Simulation summary

Compound  Symmetry  Method  Result
BaYPt2Zn2 intermetallic  P-3m1, trigonal  DFT (r2SCAN)  average volume of barium atoms by Bader partitioning 28.2 Å^3; average volume of yttrium atoms by Bader partitioning 14.6 Å^3; average volume of platinum atoms by Bader partitioning 30.0 Å^3; average volume of zinc atoms by Bader partitioning 17.6 Å^3
V4Mo2In3C3  C2/c  DFT (r2SCAN)  minimum V–C interatomic distance 2.02 angstrom; minimum Mo–C interatomic distance 2.09 angstrom; minimum Mo–In interatomic distance 2.92 angstrom
yttrium platinum antimonide (YPt7Sb2)  I4/mmm, tetragonal  DFT (r2SCAN)  ε″ (interband, 0.5 eV) 43; ε″ (interband, 0.75 eV) 44; ε″ (interband, 1 eV) 55; ε″ (interband, 1.25 eV) 41; ε″ (interband, 1.5 eV) 27; ε″ (interband, 2 eV) 25
cobalt palladium telluride (Co5PdTe12)  C2/m, monoclinic  r2SCAN+rVV10  net magnetic moment μ 0.00 μB per atom
weberite-type ScMgNa2F7  -  DFT (r2SCAN)  n(Sc 3d) per atom summed over filled states 1.0; mean energy of the filled scandium 3d states measured from the valence band edge -2.15 eV; n(F 2p) per atom summed over filled states 5.7; mean energy of the filled fluorine 2p states measured from the valence band edge -1.34 eV
CsTl2PuBr6  P21/c  r2SCAN+U  net magnetic moment μ 0.50 μB per atom
barium copper aluminum fluoride (Ba2CuAlF9)  P2_1, monoclinic  r2SCAN+U  minimum Al–F interatomic distance 1.75 angstrom; minimum Cu–F interatomic distance 1.85 angstrom; minimum Ba–F interatomic distance 2.61 angstrom
YMnNiP2  I-4m2  DFT (r2SCAN)  minimum Mn–P interatomic distance 2.31 angstrom; minimum Ni–P interatomic distance 2.31 angstrom; minimum Y–P interatomic distance 2.98 angstrom
potassium manganese fluoride (K2Mn3F8)  C2/m, monoclinic  r2SCAN+U  net magnetic moment μ 1.15 μB per atom
rubidium iridium fluoride (Rb4IrF10)  I4/m, tetragonal  hybrid DFT (HSE06)  largest sphere-integrated F moment magnitude 0.28 μ_B; largest sphere-integrated Ir moment magnitude 0.25 μ_B
sodium plutonium telluride (Na2PuTe3)  C2/m, monoclinic  r2SCAN+rVV10  cell volume per atom 31.7 Å3/atom
barium tantalum oxide (Ba2Ta5O9)  P4/mmm, tetragonal  DFT (r2SCAN)  wavelength at the reflectance minimum 390 nm; R_min at the reflectivity dip 22 %
Y2Ir4ZnSn3 intermetallic  P-4m2, tetragonal  DFT (r2SCAN)  average Y Bader charge 1.85 e; average Ir Bader charge -1.35 e; average Zn Bader charge 0.32 e; average Sn Bader charge 0.47 e
Mg2FeRhAs2  Ibam  DFT (r2SCAN)  largest spin magnetic moment in an atom-centered sphere 2.72 μ_B
CsPb2F7  Cmmm  DFT (r2SCAN)  visible light transmittance of a 10 nm film 99 %; energy width ΔE of the hyperbolic window 0.55 eV; average interband dielectric loss factor ε″ over the 800–2500 nm band 2.0
CaY3Bi4  P2/c  r2SCAN+rVV10  Drude plasma frequency 2.73 eV; r.m.s. Fermi speed 5.42 ×10⁵ m/s; ρλ 38.9 ×10⁻¹⁶ Ω m²; minimum plasma frequency 2.38 eV; largest principal value of ω_p 2.98 eV; product of resistivity and electron mean free path along the most favourable axis 33.0 ×10⁻¹⁶ Ω m²